DFT-r2SCAN predicts that ZrSi3Ge4 (space group R3m) has an energy of formation of 0.1 eV per atom.

DFT-HSE06 gives orthorhombic In3Al2Ga2P7 (space group Imm2) an energy of formation of -0.5 eV per atom.

LAK gives cubic HgAt (space group F-43m) an energy of formation of -0.1 eV per atom.

DFT-HSE06 gives rhombohedral TaBiCaBaO6 (space group R3) an energy of formation of -2.6 eV per atom.

DFT-HSE06 gives In4NPAs2 (space group P3m1) an energy of formation of -0.1 eV per atom.

MACE-MPA-0 (machine-learned potential) predicts that tetragonal MgGaZnTa (space group I-4m2) has an energy of formation of 0.1 eV per atom.

SCAN gives orthorhombic MoWC2 (space group Amm2) (remark: doubtful: it includes the strain energy of another functional's geometry) an energy of formation of -0.1 eV per atom.

TM gives orthorhombic AlGaPSb (space group Pmm2) an energy of formation of -0.2 eV per atom.